Computed values

HfTiO4 (space group P63) was studied in PBEsol, where its shear modulus (Hill average) equals 15.56 GPa, its Young's modulus (Hill average) equals 44.05 GPa, its elastic constant C11 equals 109.2 GPa, its elastic constant C12 equals 77.94 GPa and its elastic constant C13 equals 74.75 GPa. Sn2CGe (space group R3m, #160) was studied in SevenNet-0 (machine-learned potential) (remark: doubtful: it relaxed to a cell whose proportions differ from the given one's by over 8%), where its lowest optical phonon at the zone centre (negative if imaginary) equals 55.03 cm⁻¹. Within GFN1-xTB (tight binding), SnSi7 (space group P3m1, #156) (remark: without LO-TO splitting) is found to have a highest zone-center phonon frequency of 460 cm-1. TaAsI (space group P-6m2) (on the lattice of TaPI) was studied in PBE+D3(BJ), where its density of states within about 0.4 eV of the Fermi level equals 0.603 states/eV per atom.